Computed values

initially bare InP(110), after adsorbing 12.2 I per nm², reaction I(g) → I(surface), 1.47 nm² cell; r2SCAN+rVV10 (remark: this method missed its lab check on metals; a lower structure may exist; a rebuilt layer, which a real surface needn't reach); mean reaction energy (from zero up to this coverage): -2.04 eV
pristine p(2×2)-reconstructed Si0.5Ge0.5(100) slab with tilted dimers after Cl adsorption at 8.2 per nm², reaction Cl(g) → Cl(surface), lateral cell area of 1.23 nm²; RPBE//r2SCAN+rVV10 (remark: r2SCAN+rVV10 missed its lab check on metals; a rebuilt layer, which a real surface needn't reach; one random arrangement of the alloy); mean reaction energy (from zero up to this coverage): -3.14 eV
I-covered ZrN(100) at a coverage of 1.2 I atoms/nm², starting from the clean surface, reaction 1/2 I2(g) → I(surface), lateral cell area of 0.84 nm²; r2SCAN+rVV10 (remark: not checked against measurements); mean reaction energy (from zero up to this coverage): -2.82 eV
reconstructed hydroxylated tetragonal SrTiO3(001) with SrO termination, μ2-OH bridging two Sr plus lattice OH, after substitution of 6.6 OH/nm² by Br, reaction OH(surface) + 1/2 Br2(g) → Br(surface) + 1/2 O2(g) + 1/2 H2(g), lateral cell area of 1.21 nm²; RPBE//r2SCAN+rVV10 (remark: not checked against measurements; a rebuilt layer, which a real surface needn't reach); mean reaction energy (from zero up to this coverage): 1.16 eV
reconstructed fluorinated β-Ga2O3(010) surface exposing terminal and bridging F, following replacement of 2.2 O per nm² with 2 F each, reaction O(surface) + F2(g) → 2 F(surface) + 1/2 O2(g), lateral cell area of 1.37 nm²; rev-vdW-DF2//r2SCAN+rVV10 (remark: not checked against measurements; a rebuilt layer, which a real surface needn't reach); mean reaction energy (from zero up to this coverage): -3.82 eV
4H-SiC(0001)–H (one H per topmost Si) after I substitution at 9.2 sites per nm², reaction H(surface) + HI(g) → I(surface) + H2(g), lateral cell area of 0.98 nm²; (RPA+rSE)@PBEsol//r2SCAN+rVV10 (remark: r2SCAN+rVV10 missed its lab check on metals; a rebuilt layer, which a real surface needn't reach; on the hexagonally stacked one of this polytype's two terraces); mean reaction energy (from zero up to this coverage): 0.18 eV
reconstructed α-cristobalite SiO2(101) bearing NH2, after adsorption of 2.5 HF/nm², reaction HF(g) → HF(surface, split or whole), lateral cell area of 1.63 nm²; rev-vdW-DF2//r2SCAN+rVV10 (remark: not checked against measurements; the surface is metastable, as it has a lower form); mean reaction energy (from zero up to this coverage): -1.18 eV; mean reaction energy (from 1.2 per nm² up to this coverage): -1.28 eV
Cl-covered Rh(100) at a coverage of 20.9 Cl atoms/nm², starting from the clean surface, reaction Cl(g) → Cl(surface), lateral cell area of 1.15 nm²; r2SCAN+rVV10 (remark: this method missed its lab check; a rebuilt layer, which a real surface needn't reach; its electronic state is in doubt; r2SCAN+rVV10's magnetism here may be an artefact); mean reaction energy (from zero up to this coverage): -2.71 eV
initially bare bixbyite-type Y2O3(111) after O → 2 Br exchange at 1.5 O sites per nm², reaction O(surface) + 2 HBr(g) → 2 Br(surface) + H2O(g), lateral cell area of 1.94 nm²; HSE06//r2SCAN+rVV10 (remark: not checked against measurements); mean reaction energy (from zero up to this coverage): -3.53 eV; mean reaction energy (from 0.5 per nm² up to this coverage): -3.44 eV
Ge(100)-(2×1) with mixed OH/H termination (one OH and one H on every dimer, all OH on a common side of the row) in which 2.3 OH/nm² have been swapped for F, reaction OH(surface) + 1/2 F2(g) → F(surface) + 1/2 O2(g) + 1/2 H2(g), lateral cell area of 1.28 nm²; rev-vdW-DF2//r2SCAN+rVV10 (remark: r2SCAN+rVV10 missed its lab check on metals); mean reaction energy (from zero up to this coverage): -0.55 eV
restructured pre-fluorinated w-ZnO(10-10) carrying F, after O-to-F exchange of 0.7 O nm⁻² at 2 F per O removed, reaction O(surface) + F2(g) → 2 F(surface) + 1/2 O2(g), lateral cell area of 1.34 nm²; HSE06//r2SCAN+rVV10 (remark: not checked against measurements); mean reaction energy (from zero up to this coverage): -3.85 eV
H-covered NbN(100) at a coverage of 1.3 H atoms/nm², starting from the clean surface, reaction H(g) → H(surface), lateral cell area of 0.78 nm²; r2SCAN+rVV10 (remark: not checked against measurements); mean reaction energy (from zero up to this coverage): -2.40 eV
Cl-covered Au(100) at a coverage of 11.9 Cl atoms/nm², starting from the clean surface, reaction HCl(g) → Cl(surface) + 1/2 H2(g), lateral cell area of 1.34 nm²; r2SCAN+rVV10 (remark: this method missed its lab check; a rebuilt layer, which a real surface needn't reach); mean reaction energy (from zero up to this coverage): -0.06 eV
diamond(111), with one H on each top C atom, after replacing 1.1 H per nm² by F, reaction H(surface) + 1/2 F2(g) → F(surface) + 1/2 H2(g), lateral cell area of 0.88 nm²; r2SCAN+rVV10 (remark: this method missed its lab check on metals); mean reaction energy (from zero up to this coverage): -2.20 eV
F-covered GaAs(110) at a coverage of 8.9 F atoms/nm², starting from the clean surface, reaction HF(g) → F(surface) + 1/2 H2(g), lateral cell area of 1.35 nm²; r2SCAN+rVV10 (remark: this method missed its lab check on metals; a rebuilt layer, which a real surface needn't reach); mean reaction energy (from zero up to this coverage): -0.74 eV
surface obtained from bare amorphous Al2O3 by removing 14.4 O per nm² and filling the vacated sites with S, reaction O(surface) + H2S(g) → S(surface) + H2O(g), lateral cell area of 1.11 nm²; r2SCAN+rVV10 (remark: not checked against measurements; a rebuilt layer, which a real surface needn't reach; one patch of a glass that a learned potential made; the slab may be too thin); mean reaction energy (from zero up to this coverage): 0.82 eV; mean reaction energy (from 9.9 per nm² up to this coverage): 1.02 eV
O-covered Pd(111) at a coverage of 11.4 O atoms/nm², starting from the clean surface, reaction O(g) → O(surface), lateral cell area of 0.79 nm²; RPBE//r2SCAN+rVV10 (remark: r2SCAN+rVV10 missed its lab check; a rebuilt layer, which a real surface needn't reach; its electronic state is in doubt; r2SCAN+rVV10's magnetism here may be an artefact); mean reaction energy (from zero up to this coverage): -3.26 eV
Cl-covered AlN(10-10) at a coverage of 13.0 Cl atoms/nm², starting from the clean surface, reaction 1/2 Cl2(g) → Cl(surface), lateral cell area of 0.93 nm²; HSE06//r2SCAN+rVV10 (remark: not checked against measurements; a rebuilt layer, which a real surface needn't reach); mean reaction energy (from zero up to this coverage): -1.17 eV; mean reaction energy (from 8.6 per nm² up to this coverage): -0.10 eV
O-covered Ir(111) at a coverage of 11.8 O atoms/nm², starting from the clean surface, reaction H2O(g) → O(surface) + H2(g), lateral cell area of 0.76 nm²; RPBE//r2SCAN+rVV10 (remark: r2SCAN+rVV10 missed its lab check; a rebuilt layer, which a real surface needn't reach); mean reaction energy (from zero up to this coverage): 1.41 eV
Si(111), with one OH on each top Si atom, after replacing 2.6 OH per nm² by Cl, reaction OH(surface) + 1/2 Cl2(g) → Cl(surface) + 1/2 O2(g) + 1/2 H2(g), 1.15 nm² cell; RPBE//r2SCAN+rVV10 (remark: r2SCAN+rVV10 missed its lab check on metals); mean reaction energy (from zero up to this coverage): 1.32 eV
W(110)-(2×1)-O (0.5 ML, threefold hollow sites) after adsorption of 7.1 F atoms/nm², reaction F(g) → F(surface), lateral cell area of 1.13 nm²; r2SCAN+rVV10 (remark: this method missed its lab check; a rebuilt layer, which a real surface needn't reach); mean reaction energy (from zero up to this coverage): -4.80 eV
I-covered Ru(10-10) at a coverage of 2.2 I atoms/nm², starting from the clean surface, reaction 1/2 I2(g) → I(surface), lateral cell area of 0.92 nm²; r2SCAN+rVV10 (remark: this method missed its lab check; r2SCAN+rVV10's magnetism here may be an artefact); mean reaction energy (from zero up to this coverage): -2.64 eV; mean reaction energy (from 1.1 per nm² up to this coverage): -2.69 eV
initially bare hexagonal La2O3(0001), after adsorbing 0.8 HCl per nm², reaction HCl(g) → HCl(surface, split or whole), 1.20 nm² cell; RPBE//r2SCAN+rVV10 (remark: not checked against measurements); mean reaction energy (from zero up to this coverage): -1.25 eV
rearranged form of bare β-Si3N4(0001), after adsorbing 9.3 HF per nm², reaction HF(g) → HF(surface, split or whole), 1.50 nm² cell; (RPA+rSE)@PBEsol//r2SCAN+rVV10 (remark: not checked against measurements; a rebuilt layer, which a real surface needn't reach; its edge-sharing tetrahedra may be unusually reactive); mean reaction energy (from zero up to this coverage): -2.96 eV